Simulation summary

According to r2SCAN+rVV10, HgRe2O8 (space group P-3) has a magnetic moment of 0.00 μB per atom.
At the PBE level, Pd3Sn2 (space group Pnma) shows an enthalpy of formation of -0.51 eV per atom.
At the r2SCAN+U level, Fe2VO5F (space group Cc) shows a density of 4.63 g/cc and a decomposition energy (negative if stable) of 56 meV atom⁻¹.
At the r²SCAN level, KCoCl4 (space group C2/c) shows a density of 2.56 g/cc, a decomposition energy (negative if stable) of 44 meV atom⁻¹ and an atomization energy per atom of 3.10 eV per atom.
According to r²SCAN, Li2CrVO4 (space group P4_122) has a maximum on-site magnetic moment of 2.35 Bohr magnetons, a μ_0M_s of 0.17 T and a ferromagnetic stabilization energy relative to the lowest competing magnetic order of -79 meV per magnetic atom.
According to r²SCAN, Y3ScH4 (space group P-43m) has an enthalpy of formation of -0.46 eV per atom.
At the r²SCAN level, ordered Mg0.5Cd0.5O (space group P4/mmm) shows a density of 6.06 g/cc, a decomposition energy (negative if stable) of 151 meV atom⁻¹ and an atomization energy per atom of 4.08 eV per atom.
At the HSE06 with spin-orbit coupling level, TlSbTe2 (space group R-3m) shows a theoretical E_gap of 0.00 eV.
According to PBEsol, LiZn2BO4 (space group Pc) has a magnetic moment of 0.00 μB per atom.
According to r²SCAN, Li4SnO4 (space group C2/m) has an enthalpy of formation of -2.05 eV per atom.
At the r²SCAN level, CsTl2Cl6 (space group F-43m) shows an enthalpy of formation of -1.12 eV per atom.
According to r2SCAN+rVV10, K2CrS2 (space group Ibam) has an atomic volume of 26.1 Å³/atom.
At the r2SCAN+rVV10 level, Cs3ScCl6 (space group I4/m) shows a density of 3.10 g/cc, a decomposition energy (negative if stable) of 41 meV atom⁻¹ and an atomization energy per atom of 3.90 eV per atom.
At the r2SCAN+U+V level, Co3MnF12 (space group C2/c) (element: Mn) shows a mean Hubbard parameter U from r2SCAN linear-response calculations of 6.12 eV and an average metal–ligand intersite Hubbard V from linear response (r2SCAN) of 1.30 eV.
According to r²SCAN, BaCu4O3 (space group I-4) has an atomic volume of 16.2 Å³/atom.
According to r2SCAN+rVV10, TlMgCl3 (space group Pnma) has a theoretical minimum direct band gap of 4.72 eV.
At the r²SCAN level, LiAlF4 (space group Pnc2) shows a rigidity modulus of 52 GPa and a Young's modulus of 127 GPa.
According to r²SCAN, Sr2Ag2InH4 (space group Immm) has an atomic volume of 17.5 Å³/atom.
At the PBE level, ScFe2Rh5 (space group I4/mmm) shows an atomic volume of 14.2 Å³/atom.
At the r²SCAN level, USc2Zr2Pt5 (space group Cmcm) shows a density of 12.58 g/cc, a decomposition energy (negative if stable) of 15 meV atom⁻¹, an atomization energy per atom of 6.49 eV per atom and a density of states at the Fermi energy of 0.73 per eV per atom.
At the r2SCAN+rVV10 level, NpF3 (space group P6_3/mmc) shows a maximum on-site magnetic moment of 3.49 Bohr magnetons, a μ_0M_s of 0.88 T and a ferromagnetic stabilization energy relative to the lowest competing magnetic order of 1 meV per magnetic atom.
According to r²SCAN, AgTi2S4 (space group Fd-3m) has a density of 4.02 g/cc, a decomposition energy (negative if stable) of 23 meV atom⁻¹, an atomization energy per atom of 4.70 eV per atom and a density of states at the Fermi energy of 0.38 per eV per atom.
According to r²SCAN, Fe2Co (space group P-3m1) has a maximum on-site magnetic moment of 2.84 Bohr magnetons, a μ_0M_s of 2.48 T, a Fermi-level spin polarization magnitude of 26 % and a ferromagnetic stabilization energy relative to the lowest competing magnetic order of 270 meV per magnetic atom. When Fe2Co (phase not stated) is measured, the saturation magnetisation is 2.43 T (298 K, saturation induction, approximate composition).
At the r2SCAN+U level, RbKMnF6 (space group F-43m) (remark: the magnetic order is undecided) shows a maximum on-site magnetic moment of 2.50 Bohr magnetons, a μ_0M_s of 0.24 T and a ferromagnetic stabilization energy relative to the lowest competing magnetic order of 0.0 meV per magnetic atom.